DFT results

crystal; symmetry; system; theory; calculated band gap [eV]
BeZnI₂Br₂; C2, No. 5; -; HISS+SOC; 5.00
Li5HBr3F; Cm; -; RS-DDH; 6.74
Ba₂ZnSeO₆; Fm3̄m, No. 225; (001) plane strained biaxially by +2.4%; DFT-LDA; 0.00
Zn₂Si; Fm3̄m, No. 225; (001) plane strained biaxially by -1%; HSE12s; 0.00